Calculated properties

When SiCl3 adsorbed on the Rh (211) facet is calculated with rev-vdW-DF2 (remark: some starts fell apart, so it may be short-lived), the smallest bond length between Cl of the adsorbate and Rh of the surface is 2.52 Å, the smallest bond length between Si of the adsorbate and Rh of the surface is 2.31 Å and the longest Cl-Si bond length in the adsorbate is 2.25 Å.